trigonal GeSi$_3$ (P$\bar{3}$m1); PBE; calculated bandgap energy 0.42 eV
monoclinic GeSi$_5$N$_8$ (Pm); PBE0@PBE; calculated bandgap energy 6.15 eV
cubic antiperovskite Na$_3$OCl, +1% biaxial strain in the (111) plane; HSE06@PBE; calculated bandgap energy 3.61 eV
tetragonal ZrNbO$_4$ (P$\bar{4}$m2), +2.4% biaxial strain in the (001) plane, other dimensions held; PBEsol; calculated bandgap energy 0.00 eV
orthorhombic AuAgO (Cmme), +0.8% uniaxial strain along [100]; PBE+D3(BJ); calculated bandgap energy 0.47 eV
trigonal SiGe (P3m1), +1% uniaxial strain along [1-100]; HSE06@PBE; calculated bandgap energy 0.82 eV; vs lab value: Si0.5Ge0.5 (alloy, amorphous): optical gap = 1.43 eV (film, hydrogenated a-Si,Ge:H, about 50 at.% Ge, magnetron sputtered, Tauc plot)
SnGeSi10 (Cm); PBE; calculated bandgap energy 0.32 eV
trigonal LuLaO$_3$ (P3m1); SCAN; calculated bandgap energy 4.28 eV; vs lab value: LuLaO3 (perovskite, Pnma): optical gap = 5.6 eV
In2GaAlO6 (P-6m2, no. 187), +2% isotropic strain within the (11-20) plane; LDA; calculated bandgap energy 1.64 eV
cubic MgK$_2$GeO$_4$ (F$\bar{4}$3m), on the lattice of K2MgSnO4; PBE; calculated bandgap energy 1.90 eV
cubic Ir$_4$ScSr (F$\bar{4}$3m), +3% biaxial strain in the (001) plane; PBEsol; calculated bandgap energy 0.00 eV
tetragonal Ti$_2$LaNaO$_6$ (P4/mmm), at 12 GPa; revPBE+U; calculated bandgap energy 2.47 eV